DFT results

amorphous SiO2 on monolayer MoS2, S vacancy (charge -1; spin moment 1 μB; 1.5 Å into the monolayer MoS2 from the interface; nearest its centre are S at 0.7 Å, Mo at 2.2 Å and Mo at 2.4 Å) in a stack | PBEsol on HSE06+D3(BJ) geometries (remark: atoms' shifts narrowly missed their lab check; one small model of the interface; includes a wider rearrangement of the stack; atoms move off their sites) | initial-state S 2p XPS shift produced by the defect at a single atomic site 3.1 Å from its center: -0.17 eV | initial-state Mo 3d XPS shift produced by the defect at a single atomic site 3.4 Å from its center: -0.25 eV | initial-state S 2p XPS shift produced by the defect at a single atomic site 3.4 Å from its center: -0.20 eV | initial-state S 2p XPS shift produced by the defect at a single atomic site 3.7 Å from its center: -0.20 eV | initial-state S 2p XPS shift produced by the defect at a single atomic site 3.8 Å from its center: -0.15 eV | initial-state S 2p XPS shift produced by the defect at a single atomic site 4.0 Å from its center: -0.34 eV
adsorbed SiH2Cl2 on bare Ru(10-10), molecular adsorption, coverage 1.09 nm⁻² | r2SCAN+rVV10 (remark: at best metastable, as a reacted form is lower in r2SCAN+rVV10) | shortest bond from adsorbate Cl to surface Ru: 2.55 Å | maximum change in Si–Cl bond length upon adsorption: 0.029 Å | maximum change in Si–H bond length upon adsorption: 0.003 Å